Si (Fd-3m), interstitial B at the Frank partial of interstitial type, Burgers vector 1/3⟨111⟩, line along ⟨110⟩, fault plane (111), core structure: 5/7 ring, with every atom fourfold, one defect per 15.4 Å of line | r2SCAN (remark: this method missed its lab check) | Eb to the dislocation (Eb > 0 attractive), EF at midgap, q_core = -1, q_bulk = +1 2.24 eV | defect–dislocation binding energy for q = +1, positive for attraction 1.91 eV | defect–dislocation binding energy for q = 0, positive for attraction 2.42 eV | defect–dislocation binding energy for q = -1, positive for attraction 2.74 eV
hexagonal SiC (P63mc, hexagonal), C vacancy at the threading edge (a-type) dislocation, 4H polytype, b = 1/3⟨11-20⟩, line direction [0001], slip plane (1-100), lowest-energy core found, defect spacing 10.1 Å along the line | HSE06 on r²SCAN geometries (remark: the same calculation in r2SCAN missed its lab check in Si; may not be converged with the cell's size; a better reconstructed core would probably bind less) | Eb to the dislocation (Eb > 0 attractive), EF at midgap, q_core = 0, q_bulk = +2 5.16 eV | defect–dislocation binding energy for q = +2, positive for attraction 3.49 eV | defect–dislocation binding energy for q = +1, positive for attraction 4.70 eV | defect–dislocation binding energy for q = 0, positive for attraction 5.35 eV